Crystal  Symmetry  Case  Method  Remark  Result  experiment
α-cristobalite GeO2  P41212  -1.5% biaxial strain in the (100) plane, other dimensions held  HLE17  -  computed lowest direct band-gap energy E_dir 4.272 eV  unstrained GeO2 (rutile, P42/mnm): band gap 4.68 eV
ZrScP2  I41/amd  -  r2SCAN  -  resistivity ρ at 300 K 22.5 μΩ cm  -
Al2Ge4O11  P-1  -  HSE06+D3(BJ)  -  computed lowest direct band-gap energy E_dir 4.321 eV; m_h* (harmonic average over directions) 3.128 m₀; G_VRH 33.92 GPa; VRH-averaged elastic modulus E 82.79 GPa; ν_VRH 0.221  -
ZrGaTl2  I4/mmm  -  HSE06  without LO-TO splitting  top zone-centre optical mode 169 cm-1  -
Nb2Pt3Zn  P4/mmm  -  r2SCAN+SOC  -  computed E_gap 0.00 eV  -
hcp Ag  -  +4.5% shear strain between [0001] and [11-20]  PBEsol  without LO-TO splitting  top zone-centre optical mode 175 cm-1  -
AgYSSe  R-3m  -  PBEsol  -  G_VRH 19.18 GPa; VRH-averaged elastic modulus E 52.76 GPa; single-crystal elastic constant C11 93.68 GPa; single-crystal elastic constant C12 66.82 GPa; single-crystal elastic constant C13 54.26 GPa  -
MgHg2O3  Immm  -  PBEsol  without LO-TO splitting  top zone-centre optical mode 458 cm-1  -